ScBiO3 (P-1) by DFT (r2SCAN) → direction-averaged hole mass m$_h$ (harmonic mean) 2.852 m₀
Zr$_2$TaS$_5$Te (Cm, monoclinic), +0.5% equibiaxial strain in (001) by HSE06+D3(BJ) → D(E) averaged from about 0.2 eV below to about 0.2 eV above E$_F$ 0.284 states/eV per atom, strain energy 0.504 meV atom⁻¹, half-trace of the in-plane stress tensor (compression negative) 0.784 GPa